Compound & Symmetry & System & Method & Remark & EA [eV] \\
\hline
tetragonal GeSi2 & I41/amd & (001) facet, H-terminated 12.4 Å slab & HSE12s & - & 3.67 \\
monoclinic ordered Cs0.2Rb0.8F & C2/m & (010) facet, thickness t = 6.0 Å & r2SCAN meta-GGA & - & 0.54 \\
monoclinic barium diazide & P21/m & (010) facet, thickness t = 10.8 Å & MS1 & - & 1.00 \\
orthorhombic ScIn2N3 & Immm & (010) facet, thickness t = 11.6 Å & DFT-LDA & - & 3.81 \\
tetragonal Tl2PtCl4Br2 & I4/mmm & (101) facet, thickness t = 11.4 Å & HISS & - & 4.65 \\
KLaS2 & R-3m & (11-20) surface, 6.4 Å film & r²SCAN+D3(BJ)-ATM & - & 2.01 \\
HfZr2S3Se3 & - & sheet & HSEsol & doubtful & 4.91 \\
monoclinic BaSF & C2/m & (100) facet, thickness t = 11.7 Å & HSE06 hybrid DFT & - & 0.95 \\
orthorhombic Zn2NI & Pnma & (100) facet, thickness t = 9.5 Å & HSE06 hybrid DFT & - & 4.12 \\
BaSrMgAs2 & Cmc21 & (110) surface, 13.1 Å film & MS1 & - & 1.63 \\
orthorhombic CdHg2Se2Te & Cmc21 & (110) facet, thickness t = 19.8 Å & HSE06 hybrid DFT & - & 4.66 \\
rhombohedral CuBiS2 & R-3m & (11-20) facet, thickness t = 10.4 Å & DFT (PBEsol) & - & 4.29 \\
orthorhombic Ag2SnSSe2 & Cmc21 & (010) facet, thickness t = 3.6 Å & r2SCAN meta-GGA & - & 4.14 \\
tetragonal ordered CdS0.2Se0.8 & I-4 & (100) facet, thickness t = 19.1 Å & HSE06 hybrid DFT & - & 4.87 \\
rhombohedral ordered Cd0.4Zn0.6Se & R3m & (11-20) facet, thickness t = 6.1 Å & r2SCAN meta-GGA & - & 3.78 \\
Ga4AlSb5 & I-4 & (100) surface, 14.5 Å film & DFT (PBEsol) & - & 4.15 \\
SrV3O8 & C2/m & (110) surface, 9.3 Å film & HSE06 hybrid DFT & - & 3.97 \\
ZrSnS4 & Imma & (110) surface, 10.3 Å film & DFT-LDA & - & 5.40 \\
HfSn2S6 & C2/m & sheet, 1 layer & rev-vdW-DF2 & - & 5.82 \\
Rb2SrSnTe4 & I-42m & (001) surface, 19.9 Å film & DFT (PBEsol) & - & 4.29 \\
beta-strontium carbodiimide & - & (11-20) facet, thickness t = 3.9 Å & N12-SX & - & 1.47 \\
tetragonal ordered Cd0.8Hg0.2Se & I-4m2 & (100) facet, thickness t = 4.3 Å & r2SCAN meta-GGA & - & 3.91 \\
orthorhombic Ca2CdSb2 & Pnma & (010) facet, thickness t = 6.9 Å & DFT (PBEsol) & - & 3.90 \\
monoclinic ordered MoSe1.6Te0.4 & Cm & freestanding sheet, 2 monolayers & r²SCAN+D3(BJ) & - & 3.92 \\